First-principles data

| compound | space group | functional | formation energy [eV per atom] |
|---|---|---|---|
| Au8Ca | #162 | DFT (r2SCAN) | -0.2 |